DFT results

IrNiSi2 (Pmc21), (010) surface, 17.9 Å film
functional: PBE
work function: 4.67 eV